First-principles data

Task: estimate the DD-RSH-CAM result for the N interstitial in InP.
Answer: N–P nearest-neighbour bond length for charge +1 1.68 Å and N–P nearest-neighbour bond length for charge 0 1.62 Å